hexagonal AuC<sub>2</sub>SiTi<sub>4</sub> (P-6m2) / PET-MAD-S 1.6 (machine-learned potential) / volume per atom 13.3 Å³/atom